## diffusion of the N self-interstitial along the Σ11 (113)[1-10] symmetric tilt grain boundary in rock-salt TiN
RPBE results
remark: not checked against measurements
segregation energy relative to the same defect in bulk TiN (negative = favourable): -4.67 eV